Relaxed structures from a DFT study of the gas-phase oxidative addition Ir(MeCp) + CH3CH2I → Ir(C2H5)(MeCp)I

They can include metastable forms and fragments. Learned potentials proposed many of the starting structures.

A free molecule (8 C, 12 H, 1 I and 1 Ir atoms, singlet), relaxed in ωB97X-D3(BJ):
22
pbc="F F F"
Ir -0.175 -0.311 -0.443
C 0.405 0.734 -2.119
H 0.207 1.813 -2.072
H 1.393 0.506 -2.529
C -0.714 -0.096 -2.651
H -1.13 -0.907 -1.83
H -0.423 -0.842 -3.403
H -1.632 0.439 -2.922
C 1.931 -0.078 2.029
H 2.56 0.681 1.542
H 1.982 0.069 3.12
H 2.344 -1.066 1.784
C 0.514 0.028 1.555
C -0.15 1.212 1.084
H 0.325 2.181 0.935
C -1.513 0.884 0.791
H -2.277 1.57 0.428
C -1.719 -0.5 1.169
H -2.651 -1.055 1.067
C -0.497 -1.02 1.637
H -0.308 -2.047 1.948
I 1.528 -2.196 -1.121
